Simulation summary

According to HSE06 ΔSCF on r2SCAN geometries, a substitutional antimony impurity next to the oxygen interstitial in diamond-cubic Ge [Fd-3m] (at the measured lattice, charge +1, atom: Sb with 4 Ge at 2.58 to 2.63 Å and 1 O at 2.89 Å, part of the defect) (remark: such values missed their lab check, which had only other elements; one k-point can split like atoms by about 0.3 eV) has a Sb 3d core-level shift with respect to Sb_Ge in the +1 charge state of -0.14 eV.